First-principles data

We ran HSE06 hybrid DFT on the (V$_\text{Zr}$–F$_\text{O}$) defect complex in baddeleyite (ZrO$_{2}$) (remark: the host may rearrange around F_O–v_Zr(0); F_O–v_Zr can rearrange into a lower defect; the host may rearrange around v_Zr(-1); v_Zr can rearrange into a lower defect) and found that its binding energy (positive if they attract) (F_O(+1) + v_Zr(-1) → F_O–v_Zr(0)) is 0.94 eV.

We ran HSE06 hybrid DFT on Zn on Si's site next to interstitial Ni in diamond cubic Si (Fd-3m) and found that its binding energy (positive if they attract) (Fermi level at the valence band's top) is 1.11 eV, its binding energy (positive if they attract) (Fermi level at mid-gap) is 0.86 eV, its binding energy (positive if they attract) (Fermi level at the conduction band's bottom) is 0.29 eV and its binding energy (positive if they attract) (between neutral defects) is 1.11 eV.

When the (Ta$_\text{Hf}$–La$_\text{Hf}$) defect complex in ferroelectric orthorhombic HfO$_{2}$ is calculated with r2SCAN meta-GGA (remark: some electrons of La_Hf–Ta_Hf(-4) may be the host's own; La_Hf–Ta_Hf(-4) may not be converged; some electrons of Ta_Hf(-3) may be the host's own), the binding energy (positive if they attract) (La_Hf(-1) + Ta_Hf(-3) → La_Hf–Ta_Hf(-4)) is 0.01 eV.

When the (N$_\text{S}$–Mo$_\text{W}$) defect complex in tungstenite (WS$_{2}$) (P6$_{3}$/mmc, #194) is calculated with HSE06 hybrid DFT, the binding energy (positive if they attract) (Mo_W(0) + N_S(0) → Mo_W–N_S(0)) is -0.08 eV and the binding energy (positive if they attract) (Mo_W(0) + N_S(-1) → Mo_W–N_S(-1)) is -0.09 eV.

We ran HSE06 hybrid DFT on B on Mg's site next to Li on Mg's site in MgO (Fm-3m) and found that its binding energy (positive if they attract) (Fermi level at the valence band's top) is 0.86 eV, its binding energy (positive if they attract) (Fermi level at mid-gap) is 1.01 eV and its binding energy (positive if they attract) (between neutral defects) is 6.32 eV.

We ran r2SCAN meta-GGA on the (K$_\text{Sn}$–In$_\text{Sn}$) defect complex in tetragonal SnO and found that its binding energy (positive if they attract) (In_Sn(-1) + K_Sn(-1) → In_Sn–K_Sn(-2)) is -0.13 eV.

When the (V$_\text{O}$–N$_\text{O}$) defect complex in hexagonal La$_{2}$O$_{3}$ (P$\bar{3}$m1, #164) is calculated with HSE06 hybrid DFT (remark: the host may rearrange around N_O–v_O(+8); N_O–v_O(+8) may not be converged; N_O(+6) may not be converged; a level of N_O–v_O may be missing), the binding energy (positive if they attract) (N_O(+6) + v_O(+2) → N_O–v_O(+8)) is -0.64 eV.

When the (V$_\text{Ge}$–C$_\text{Si}$) defect complex in zinc blende Si$_{0.5}$Ge$_{0.5}$ (atomically ordered alloy) is calculated with r2SCAN meta-GGA (remark: C_Si–v_Ge(-1) can rearrange into a lower defect; C_Si(0) can rearrange into a lower defect; v_Ge(-1) can rearrange into a lower defect), the binding energy (positive if they attract) (C_Si(0) + v_Ge(-1) → C_Si–v_Ge(-1)) is 0.43 eV.